Simulation summary

tetragonal La2GdSi2 (No. 127), (111)-oriented surface | DFT (r2SCAN) | surface energy per unit area 1.12 J m-2
tetragonal Fe15GaGe4 (No. 123) | DFT (r2SCAN) | shear modulus G 72 GPa | Young's modulus E 188 GPa
orthorhombic strontium lutetium oxide (No. 62) | Boltzmann equation in the hybrid HSE06 | relative coherence contribution to the lattice thermal conductivity at 300 K (BTE, HSE06) 7.69 % | max-to-min anisotropy ratio of the phonon thermal conductivity at 300 K from HSE06 BTE calculations 2.72 | smallest principal value of the lattice thermal conductivity tensor at 300 K (HSE06) 3.36 W/m-K | phonon ⟨Γ/ω⟩ at 300 K (HSE06, BTE) 2.34 % | orientationally averaged κph at T = 300 K from the BTE with HSE06 force constants 5.36 W/m-K
Cu3SbTe4 (I-42m), (102) surface | r2SCAN+rVV10 | surface energy per unit area 0.42 J m-2
YPd4 (P4/m) | DFT (r2SCAN) | formation energy -0.70 eV per atom
orthorhombic RbLiBeTe2 (No. 67) | r2SCAN+rVV10 with the gap of HSE06, with independent particles | k_film(365 nm) 0.00 | film refractive index at 365 nm 2.72
Ag2CrF8 (P-1) | DFT (r2SCAN) | ρ_calc 4.44 g/cm³ | ΔE vs. competing phases 25 meV/atom | cohesive energy per atom 3.43 eV per atom
orthorhombic Ba3WN4 (No. 61) | DFT (r2SCAN) | computed bandgap energy 2.26 eV
triclinic HfTe4Cl6 (No. 2) | rev-vdW-DF2 | magnetization M 0.00 μB per atom
Ga2Al2SnSb2Se (Fmm2) | a fit to the RPA's screening (on r2SCAN's bands) | screening parameter μ 1.13 Å⁻¹
monoclinic AgMgInSe3 (No. 8) | r2SCAN+rVV10 | computed direct gap Eg^dir 0.70 eV
orthorhombic Cu2GeTe2Se (No. 36), temperature: 300 | hybrid DFT (HSE06) | component of the lattice thermal conductivity tensor along c at 300 K (DFT-HSE06, BTE) 4.53 W/m-K